DFT results

Q: What does AM05 give for rhombohedral Fe4PtNi2 (space group R-3m, #166)?
A: The net spin moment is 1.85 μB per atom.

Q: What does GGA-PBE give for monoclinic ScBAl2N4 (space group Pm, #6)?
A: The calculated minimum direct energy gap is 3.205 eV.

Q: What does GGA-PBE give for monoclinic Sn3Se2O4 (space group C2, #5)?
A: The calculated minimum direct energy gap is 0.889 eV.

Q: What does GGA-PBE give for orthorhombic MoRuN2 (space group Cmc2_1, #36)?
A: The volume per atom is 10.1 Å³ per atom.

Task: estimate the DFT-LDA result for ZrC2 (space group I41/amd).
Answer: formation energy from the elements 1.69 eV per atom

Task: estimate the GGA-PBEsol result for orthorhombic BaSrCuO3 (space group Imm2, #44) (biaxial ε∥ = -0.75%, (001) plane).
Answer: maximum first-shell bond length around oxygen 2.001 angstrom and lattice strain Δd/d0 of the (001) planes 0.519 %

Q: What does r²SCAN give for rhombohedral SnGeSeTe (space group R3m, #160) ([0001]–[1-100] shear strain: +2.25%)?
A: The me* is 0.18 m_0.

Task: estimate the DFT-LDA result for hexagonal Cu2Si (space group P6_3/mmc, #194) (at 6 GPa).
Answer: volume per atom 11.4 Å³ per atom